{"formula": "BeCsBrCl2", "sg": "Cc", "xc": "PBEsol+D3(BJ)", "remark": "doubtful: it includes the strain energy of another functional's geometry", "energy of mixing from CsBeCl3 and CsBeBr3 in the Cmc21 structure [meV/atom]": 3.713}